DFT results

r²SCAN0 run on Cs₁₅Ca₁₆RhI₁₆Br₃₂ (Cm, monoclinic) (remark: the magnetic order is undecided) finished: magnetic moment = 0.03 μB per atom